DFT results

According to r2SCAN+rVV10 with HSE06 band edges, substitutional Zr on the Sb site in Sb₂Te₃ [C2/m, #12] (Wyckoff 4i, x = 0.24, y = 0, z = 0.68, growth conditions giving the defect its lowest formation energy) (remark: further charges may be stable) has a formation energy with Fermi level in mid gap of 0.55 eV. At the r2SCAN+rVV10 with HSE06 band edges level, substitutional Mg on the Al site in cesium aluminum antimonide (Cs₃Al₂Sb₃) [P2₁/m, #11] (growth conditions giving the lowest defect formation energy) (remark: further charges may be stable) shows a formation energy with Fermi level in mid gap of 0.23 eV.